Calculations on a (11-20) slab of rhombohedral AgAl (space group R-3m) (slab thickness = 8.8 Å) with WC yield a density of electronic states g(E) within roughly 0.2 eV on either side of the Fermi level of 0.406 states/eV per atom.